Within r2SCANh, Na2LiWO3F3 (space group R3) is found to have a V/N of 12 A^3/atom.